- Pd2AuHg (space group Fm-3m, #225): DFT (r2SCAN) average volume per atom 17.0 Å^3/atom
- Ba2InGaO4F2 (space group I4/mmm, #139): DFT (PBE) (remark: doubtful: it includes the strain energy of another functional's geometry) formation energy -2.40 eV atom⁻¹
- Ti2Ga2SnGe (space group P4mm, #99), -3.6% isotropic strain within the (001) plane: DFT (PBEsol) lattice parameter a 3.889 Å, cell parameter along the c axis 6.602 Å, ρ 7.093 g/cm³, mean nearest-neighbour distance 2.645 Å, shortest bond length from Sn to its first coordination sphere 2.600 Å, maximum distance from Sn to its first-shell neighbors 2.872 Å
- LaSc (space group P4/mmm, #123), biaxially strained by +2% in the (001) plane, cell otherwise fixed: DFT (PBEsol) lowest optical phonon frequency at Γ (imaginary shown as negative) 157.1 cm⁻¹
- CsLiCoF4 (space group P4/mmm, #123): HSEsol (remark: not the ground state) calculated band gap 0.00 eV
- Sr2ZrSnO6 (space group P4/mmm, #123), lattice parameters set to Sr2TiSnO6 values: DFT (PBEsol) mean nearest-neighbour distance 2.146 Å, average of the 6 shortest interatomic distances from the Zr site 1.999 Å
- PdFe (space group P-6m2): BLYP intraband plasma frequency ω_p (E ∥ c) 5.138 eV, directionally averaged resistivity–mean free path product 8.519 10⁻¹⁶ Ω m², in-plane ρλ product 7.504 10⁻¹⁶ Ω m², ρλ along the c-axis 11.68 10⁻¹⁶ Ω m²
- Ga5P3Sb2 (space group R3m, #160): PET-MAD-S 1.6+D3(BJ) (machine-learned potential) Hill-averaged shear modulus G_H 39.78 GPa, Hill Young's modulus E_H 99.50 GPa, elastic constant C11 122.5 GPa, elastic constant C12 37.99 GPa, elastic constant C13 33.77 GPa, elastic constant C33 143.5 GPa